- C9H11N3S2 (P-1): r2SCAN+rVV10 E above hull 233 meV per atom, cohesive energy E_c 4.62 eV per atom, ρ_calc 1.49 g/cm³
- FeCo3 (Immm): DFT (r2SCAN) formation energy from the elements -0.10 eV per atom
- Li3Y2MnS6 (P-1): DFT (r2SCAN) theoretical lowest direct bandgap 0.38 eV
- Ta4Nb4Pd (I4/mmm): DFT (r2SCAN) (remark: metallic, and in good metals electrons carry most of the heat) bulk modulus divided by modulus of rigidity 3.03, v_l 4.73 km/s, sound velocity v_T (shear mode) 2.27 km/s, average acoustic velocity 2.55 km/s, Debye temperature T_D 292 K, minimum lattice thermal conductivity κ_min 0.76 W/m·K
- UTe2Br2 (P-1): r2SCAN+rVV10 valence-band hole effective mass at an angle of 10° to c 1.6 m₀, hole eff. mass (13° from a) 5.4 m₀, m_h* normal to the ac plane 27 m₀
- beta-Cu2As2O7: r2SCAN shifted to the HSE06 gap energy at which direct absorption first reaches 1 per micrometre 4.25 eV, theoretical E_onset − E_g 0.09 eV, energy at which direct absorption first reaches 10 per micrometre 4.31 eV, coefficient of direct absorption for 589 nm light 0.00 per μm, theoretical maximum power conversion efficiency of a 0.5 μm thick solar cell from direct absorption 0.0 %
- Sr2Mg3Au4Al (P-4m2): DFT (r2SCAN) Fermi-level density of states g(E_F) in the presence of SOC 0.42 per eV per atom
- SrIrPdGa2 (P4/nmm): DFT (r2SCAN) theoretical energy gap 0.00 eV
- Hf6FeZn2 (P-62m): DFT (r2SCAN) Hf 5d projected DOS at the Fermi level (states/eV per Hf atom) 1.18, Fe 3d projected DOS at the Fermi level (states/eV per Fe atom) 0.71, Zn 3d projected DOS at the Fermi level (states/eV per Zn atom) 0.031
- ordered Mg0.5Hg0.5S (P3m1): DFT (r2SCAN) E above hull 40 meV per atom, cohesive energy E_c 2.94 eV per atom, ρ_calc 4.93 g/cm³, formation energy E_f calculated with spin–orbit coupling (SOC) -0.926 eV per atom
- C6H8MnN2O4S (Cmcm): r2SCAN+rVV10 2p-projected electron count per C site in the occupied bands 2.8, C 2p-band center vs. VBM (occupied states) -5.60 eV, 2p-projected electron count per O site in the occupied bands 4.9, O 2p-band center vs. VBM (occupied states) -4.99 eV, 3p-projected electron count per S site in the occupied bands 1.2, S 3p-band center vs. VBM (occupied states) -8.19 eV
- Ba2LaUO6 (I4/m): r2SCAN+U theoretical energy gap 2.75 eV
- YPd3Si (P4mm): DFT (r2SCAN) real part of the dielectric constant at a wavelength of 633 nm -6.5, dielectric loss factor ε″ at 633 nm wavelength 14
- CsRbGa2As2O7 (Imm2): DFT (r2SCAN) mean Bader effective charge Q_B of Cs 0.87 e, mean Bader effective charge Q_B of Rb 0.90 e, mean Bader effective charge Q_B of Ga 1.95 e, mean Bader effective charge Q_B of As 1.73 e, mean Bader effective charge Q_B of O -1.30 e
- C12H8CuN2O4 (Cc): r2SCAN+rVV10 2p-projected electron count per C site in the occupied bands 2.6, C 2p-band center vs. VBM (occupied states) -5.49 eV, 2p-projected electron count per O site in the occupied bands 4.7, O 2p-band center vs. VBM (occupied states) -3.52 eV
- Sr2(CN2)Cl2 (C2/m): DFT (r2SCAN) 2p-projected electron count per C site in the occupied bands 1.9, C 2p-band center vs. VBM (occupied states) -4.21 eV, 2p-projected electron count per N site in the occupied bands 4.1, N 2p-band center vs. VBM (occupied states) -2.36 eV, 3p-projected electron count per Cl site in the occupied bands 5.8, Cl 3p-band center vs. VBM (occupied states) -2.37 eV